Within BEEF-vdW, HfTa2Se4 [C2/m] (remark: doubtful: it includes the strain energy of another functional's geometry) is found to have a ΔE_f of -0.8 eV/atom.